Calculated properties

hydroxylated (101) surface of α-cristobalite SiO2, 4.9 OH nm⁻², all single silanols, reaction O-Hf(C5H5)(NMe2)2* + H2 → O-HfH(C5H5)(NMe2)* + HNMe2 (co-reactant's ligand exchange; following O-H* + HfCp(NMe2)3 → O-Hf(C5H5)(NMe2)2* + HNMe2; the grafted Hf is bonded to one O of the surface), A = 1.63 nm² per surface cell; HSE06-D3(BJ)//r2SCAN+rVV10 (remark: not checked against measurements); binding energy before reaction (negative if bound): -0.06 eV
(2×1) Si(100) with H on every dimer atom, one each, etch step (*O)(*Si)(*SiH)SiF + HF(g) → (*O)(*Si)SiF2 + *SiH2 (HF breaking the Si-Si dimer bond; O inserted in one of its back bonds), surface area of 1.18 nm² per cell; rev-vdW-DF2//r2SCAN+rVV10 (remark: not checked against measurements); initial-state adsorption energy E_ads (negative values indicate binding): -0.32 eV; reaction energy ΔEr from the isolated reactants to the product: -1.74 eV